Simulation summary

We ran DFT (r2SCAN) on Ce2N2Se [P63/mmc] and found that its volume per atom is 18.8 A^3/atom.

We ran DFT (r2SCAN) on In$_3$Ag$_4$Sc$_2$ [P-3m1] and found that its interband part of Im ε(ω) at a photon energy of 0.5 eV is 48, its interband part of Im ε(ω) at a photon energy of 0.75 eV is 47, its interband part of Im ε(ω) at a photon energy of 1 eV is 43, its interband part of Im ε(ω) at a photon energy of 1.25 eV is 45, its interband part of Im ε(ω) at a photon energy of 1.5 eV is 30 and its interband part of Im ε(ω) at a photon energy of 2 eV is 20.